cubic barium titanium oxide (BaTiO₃) (Pm-3m, #221), using the BaZrO₃ cell parameters | PBE (remark: doubtful) | m_h* (harmonic average over directions) 1.283 m₀
wurtzite ZnSe (P6₃mc, #186), pressurized to 2 GPa | GLLB-SC | m_h* (harmonic average over directions) 0.342 m₀; vs expt.: ZnSe (F-43m) at ambient pressure: hole mass 0.6 m_e (density-of-states)